Computed values

amorphous MoO₃ slab model of molybdenum native oxide with 4.1 OH/nm² compared to an amorphous SiO₂ slab with 4.1 OH/nm², initial uptake of tricarbonyl(trimethylenemethane)ruthenium after the inhibitor 3-hexyne (100 Pa; a full layer wherever it stays), p_precursor = 10 Pa by transition-state theory on r2SCAN+rVV10 (no better than guessing on published processes) (remark: this method missed its lab check on sticking probabilities; first steps on ideal surfaces, not a film's selectivity; one patch of a glass that a learned potential made; the limits are for a further step that takes 1 s or no time; the reference surface relaxed to a lower form; the slab has a lower form; this approach missed its lab check on selectivity; uptake on oxidised Mo is rough) => lower-bound log₁₀ uptake-rate ratio, oxidised Mo/SiO₂, at 250 °C -11.1, lower-bound log₁₀ uptake-rate ratio, oxidised Mo/SiO₂, at 350 °C -9.0, upper limit of the common logarithm of the ratio of the uptake rate on oxidized molybdenum to that on SiO₂ at 250 °C -9.6, upper limit of the common logarithm of the ratio of the uptake rate on oxidized molybdenum to that on SiO₂ at 350 °C -5.8